Crystal, Symmetry, Case, observed, Method, Remark, Electron band mass [m_e]
CdTe, -, -, electron mass = 0.11 m_e (298 K), LDA, -, 0.05
bütschliite K2CaC2O6, -, "+4.5% uniaxial strain along [1-100], other dimensions held", -, PBEsol, -, 0.69
Au2ZnO4, I41/amd, -, -, r2SCAN, -, 0.70
InAl2GaSe6, -, "nanosheet, +2.4% biaxial strain in its plane", -, optB88-vdW, -, 0.20
ordered GaSe0.25S0.75, No. 156, +1.5% biaxial strain in the (0001) plane, -, PBE+D3(BJ), -, 0.16
ordered WSe1.25Te0.75, No. 156, -, -, LDA, -, 0.44
Li2NbTaO6, R-3, -, -, PBE, -, 0.62
TaO2Br, No. 123, -, -, PBE, doubtful, 0.40
TaVS5, No. 11, -, -, LDA, -, 1.39
Cs2FCl, No. 166, -, -, PBEsol, -, 0.40
YScAlN3, No. 44, -, -, PBE, doubtful, 0.30
TiWO5, No. 107, on the lattice of SnWO5, -, PW91, doubtful, 0.40